First-principles data

We ran HSE on alpha-V2O5 (remark: doubtful: it relaxed to a cell whose proportions differ from the given one's by over 8%) and found that its calculated largest eigenvalue gap in the neighborhood of the Fermi level is 3.647 eV and its calculated occupied-unoccupied gap is 3.647 eV. Measurements on it find a band gap of 2.34 eV.
When Ba2Sr2PbGeS8 (Pm) is calculated with HSE, the reflectance R at λ = 589 nm is 17.08 %, the n at 589 nm is 2.409, the optical constant k at λ = 589 nm is 0.000, the n at 193 nm is 2.542 and the optical constant k at λ = 193 nm is 1.361.
We ran r²SCAN on Ag2In(010) (Pnma) (t_film = 8.4 Å) and found that its nearest-neighbor distance averaged over all atoms is 2.907 Å, its extent of the slab's atomic coordinates along the surface normal is 6.874 Å and its closest atom–atom distance is 2.896 Å.
When a mercury atom occupying an indium lattice site (Hg(In)) (site 3 of 3) in Au4In5Sn3 (I-42m) (with 10% mercury) is calculated with MS-B86bl, the near-Fermi-level density of states (DOS, window half-width ≈ 0.4 eV) is 0.326 states/eV per atom.
We ran HSE on Zr3FeAl3Si2(10-10) (P-62m) (t_film = 5.7 Å) and found that its calculated E_gap is 0.00 eV.
We ran r²SCAN on PdPS(001) (P2_13) (t_film = 5.8 Å) and found that its workfunction is 5.20 eV.
When CoPt2Si3 (P21/m) is calculated with BEEF-vdW, the average volume per atom is 13.7 Å3/atom.
We ran TASK on the (100) surface of NdRu2Ge2 (I4/mmm) (8.4 Å film) (remark: 4f levels left out) and found that its calculated E_gap is 0.00 eV.
When an ultrathin sheet of SrPb2O2Cl2 (C2/m) (number of layers: 3) is calculated with rVV10, the effective mass of electrons is 0.53 m₀.
We ran r²SCAN on a neutral Al-on-Y antisite in YAlO3 (R-3c) (40-atom cell, from the pure elements) and found that its formation energy is 3.61 eV.
When a neutral arsenic vacancy (V(As)) in K2LiAs (Cmcm) (32-site supercell, all Δμ = 0 relative to the elemental phases) is calculated with HSE (remark: doubtful: it includes the strain energy of another functional's geometry), the formation energy is 3.48 eV.
We ran LDA on MgAl2O4 spinel (Fd-3m) and found that its calculated largest eigenvalue gap in the neighborhood of the Fermi level is 5.320 eV and its calculated occupied-unoccupied gap is 5.320 eV.
When K2AuI3Br2 (P-1) is calculated with r²SCAN, the heat of formation is -1.11 eV atom⁻¹.
When a niobium atom occupying a titanium lattice site (Nb(Ti)) in α-TiCr2 (1-in-8 replacement) is calculated with HSE, the near-Fermi-level density of states (DOS, window half-width ≈ 0.4 eV) is 0.383 states/eV per atom.
When a (101) thin film of TiAg (thickness ~14 Å, Au replacing the outermost Ag atoms) is calculated with GGA-PBEsol, the nearest-neighbor distance averaged over all atoms is 2.780 Å, the thickness between the outermost atoms is 12.79 Å and the nearest-neighbour distance from a substitution site to the rest of the slab is 2.722 Å.
We ran GGA-PBEsol on KLiZnTe2 (I-4m2) and found that its effective mass of electrons is 0.17 m₀.